Computed values

| formula | symmetry | system | functional | remark | isotropic hyperfine constant a_iso of iridium-193 [MHz] |
|---|---|---|---|---|---|
| α-quartz SiO₂ | P3₂21 | Irᵢ, charge 0, spin 1/2, about C1 symmetry, nucleus: Ir with 2 O at 1.97 to 2.11 Å and 1 Si at 2.25 Å, part of the defect and with the most spin | PBEsol on HSE06 geometries | transition-metal guests' couplings missed their lab check; much of the isotropic part may be the PAW potential's error; the PAW potential made test molecules' isotropic parts too large; the orbital term is left out, and may be large; the isotropic part lacks core polarization | 352 |